Calculated properties

PBEsol predicts that Ba4Au3 (C2/m) has a θD^el of 110.1 K. HSE06 gives HfB(001) (Cmcm) (9.6 Å film) a calculated VBM–CBM gap of 0.00 eV. In experiments on bulk HfB (phase not stated), the band gap is 0 eV (a metal, no gap). PBEsol gives a (110) thin film of FrTlCl3 (about 8 Å thick, with I for the outermost Cl) a VBM depth below vacuum of 5.42 eV. HSE06 gives the point defect Si_Al in CoAlF6 (R-3) (1 in 4) (remark: doubtful: the run may have ended in a false, metastable or unconverged electronic or spin state) a net spin magnetic moment per cell of 11 μ_B and a maximum local spin moment of 3.199 μ_B. PBEsol gives La4CoBi2 (Cmmm) a bulk modulus B of 51 GPa. r2SCAN+SOC gives Pd7SeTe8 (C2/m) (middle pair) (remark: doubtful: it includes the strain energy of another functional's geometry) an energy change ΔE on forming the pair from isolated defects of -0.372 eV. HSE06 gives SrIrZnO5 (C2/c) a near-Fermi-level density of states (DOS, window half-width ≈ 0.4 eV) of 0.009 states/eV per atom and a maximum local spin moment of 1.385 μ_B. PBEsol gives V3PtN(100) (C2/m) (8.8 Å film) a calculated VBM–CBM gap of 0.00 eV. HSE06 predicts that Mg2RhGa (P63/mmc) has a near-Fermi-level density of states (DOS, window half-width ≈ 0.4 eV) of 0.455 states/eV per atom. r2SCAN predicts that the point defect V_Zn⁰ in CaAg8Zn4 (C2/m) (26-atom cell, from the pure elements) has a defect formation energy of 0.89 eV. r2SCAN predicts that the point defect V_Ta⁰ in ScTaAl4 (F-43m) (24-atom cell, from the pure elements) has a defect formation energy of 1.72 eV. r2SCAN+SOC gives the point defect Nb_W in Zr2WMo3 (R-3m) (1 in 4) a near-Fermi-level density of states (DOS, window half-width ≈ 0.4 eV) of 0.592 states/eV per atom. r2SCANh predicts that SrGe2 (Pnma) has a calculated largest energy gap near the Fermi level of 0.816 eV and a calculated occupied-unoccupied gap of 0.816 eV. DD-r2SCANH gives a neutral Au-on-K antisite in K2AuSb (Cmcm) (32-atom cell) a calculated largest energy gap near the Fermi level of 1.847 eV and a calculated occupied-unoccupied gap of 1.847 eV. r2SCAN gives the point defect Pd_Ni (site 2 of 2) in Ni2Cu2Al3 (R3m) (12.5% Pd) a cell parameter a of 2.710 Å, a c-axis length of 42.40 Å, a ⟨d⟩ from the doped site to its 12 NNs of 2.625 Å and a change in average atomic volume of 1.455 %. HISS predicts that Ta6Cr5Mn (Immm) has a calculated VBM–CBM gap of 0.00 eV. r2SCAN+D3(BJ) predicts that ScPd2AgGa2(10-10) (P-3m1) (7.6 Å film) has a workfunction of 4.55 eV. r2SCAN gives Ba3Pd4Zn4 (I-43m) a near-Fermi-level density of states (DOS, window half-width ≈ 0.4 eV) of 0.534 states/eV per atom. PET-MAD-S 1.6 (machine-learned potential) predicts that AgPbSeF (P4/nmm) has an atomic volume of 20.3 Å^3/atom. r2SCAN+D3(BJ) gives the point defect H_i⁰ in CoC4N2H8O4 (C2/m) (38-atom cell) a maximum host-atom displacement of 0.836 Å. DD-RSH-CAM predicts that the point defect In_Ga⁰ (site 2 of 3) in In4Ga3AlP8 (Pm) (32-atom cell) has a calculated largest energy gap near the Fermi level of 1.843 eV and a calculated occupied-unoccupied gap of 1.843 eV. HISS+SOC predicts that Hf2ZrPt3Al3 (Amm2) (remark: doubtful: the cells may differ in a second way, such as a distortion that only some of them made, so their differences needn't come from the stated change) has a near-Fermi-level density of states (DOS, window half-width ≈ 0.4 eV) of 0.440 states/eV per atom. PBEsol predicts that VCo2Sn3 (Cmmm) has an atomic volume of 17.6 Å^3/atom. LDA gives Bi substituting for Te (next to 3 Ir) in RhIr2Te6 (C2/m) (8.33% Bi) a near-Fermi-level density of states (DOS, window half-width ≈ 0.4 eV) of 0.397 states/eV per atom.